Compound, Space group, Theory, Mean bond length at the Sc site for 5-fold coordination [Å]
LaScO3, "C2/m, #12", DFT (PBEsol), 2.071